hafnium disilicide (HfSi₂) in Cmcm (C49 phase (c < a < b setting), uniaxial tension along [100], lateral stresses relaxed) was studied in r2SCAN (remark: not checked against measurements; approximate; only a few wavevectors were tested), where its soft-phonon-limited theoretical strength (true stress) equals 17.1 GPa and its tensile ε_eng at instability onset equals 10.2 %.
Within rev-vdW-DF2, Hf(CH₃)₂* → Hf(CH₃)* + CH₃* on the Si-terminated HfSi(210) surface (b < c < a) is found to have a hafnium-carbon distance in the activated complex (bond being broken) of 3.93 angstrom, an imaginary frequency of the transition state (magnitude, rigid slab) of 130 cm-1, a net Bader charge of the adsorbate at the transition state of -0.23 e and a ZPE(TS) − ZPE(reactant state) of 0.00 eV.
Within PBEsol on HSE06 geometries, the complex formed by an Y dopant on a Hf site and a Sn dopant on a Hf site in monoclinic hafnium dioxide in P2₁/c (charge +1, spin 1, about C1 symmetry, nucleus: Sn with 6 O at 2.00 to 2.13 Å, part of the defect, 4.52 Å from the atom with the most spin) (remark: the isotropic part lacks core polarization) is found to have an a_iso(¹¹⁹Sn) of 46.7 MHz and an axial component b of the tin-119 hyperfine tensor (A∥ = A_iso + 2b) of 1.48 MHz.
An O atom (bonded to 2 In and 1 Ga; 2.99 Å from the defect) at an O vacancy holding one H (charge +1; as H on metal; the missing O was bonded to 2 Ga and 1 Zn; nearest metals Ga at 1.8 Å, Zn at 1.9 Å, Ga at 2.8 Å, Ga at 3.2 Å and In at 3.5 Å) in amorphous InGaZnO_x (In/Ga/Zn molar ratio 10/1/1) was studied in LAK on r2SCAN geometries (remark: such values missed their lab check; a learned potential made the glass), where its C_Q(¹⁷O) equals 3.82 MHz.
Within r2SCAN+rVV10//rev-vdW-DF2, cyclo[CH(SiI₃)CHCHCHCH]* → Cp(ads) + SiI₃* on the Si-terminated (110) surface of Mo₅Si₃ (remark: the same calculation in rev-vdW-DF2 missed its lab check; the barrier may be far too high, as the path may not begin at the reactant's lowest pose; DFT didn't follow the whole path) is found to have a forward barrier Ea,fwd, referenced to the adsorbed reactant of 1.05 eV and an Ea,app (from the gas-phase reactant) of -0.97 eV.
Within HISS, the complex formed by a vacant In site and a Si dopant on a Ga site in indium gallium zinc oxide (InGaZnO₄) in P2/m (cations ordered, In site, first shell of 6 O with mean distance 2.19 Å, m_tot = 2 μB at q = +2 and 1 μB at q = +1) (remark: the same atoms are lower as another defect; such values missed their lab check) is found to have a Franck–Condon shift dFC in charge state +2, from the geometry of charge state +1 of 1.28 eV, a S (q = +2, from the q = +1 geometry) of 40, an effective vibrational quantum ħΩ at charge +2 along the generalized coordinate Q between charge states +2 and +1 of 28 meV, a Franck–Condon shift dFC in charge state +1, from the geometry of charge state +2 of 1.37 eV, a S (q = +1, from the q = +2 geometry) of 38 and an effective vibrational quantum ħΩ at charge +1 along the generalized coordinate Q between charge states +2 and +1 of 33 meV.
Within r2SCAN, an O atom (neighbours Zn at 1.97 Å (which has 4 O), In at 2.18 Å (5 O), In at 2.20 Å (6 O), In at 2.25 Å (6 O)) in amorphous InGaZnO_x (In/Ga/Zn molar ratio 5/1/3) (defect-free quenched configuration #5) (remark: not checked against measurements; a learned potential made the glass) is found to have an initial-state O 1s binding energy relative to the average for oxygen in the defect-free film of -0.08 eV.
Within DLPNO-CCSD(T)/CBS//B3LYP-D4 plus ωB97M-V/SMD solvation, water-induced Si–O bond scission of Si(OH)₂F-OH in aqueous medium (associative pathway in pure water, 3 extra explicit H2O) (remark: this method missed its lab check) is found to have a free energy of the Si–O bond-breaking transition state TS4 relative to the isolated reactants at 25 °C of 37.2 kJ mol⁻¹ and a relative Gibbs energy of the post-reaction complex (25 °C, separated reactants as zero) of 6.7 kJ mol⁻¹.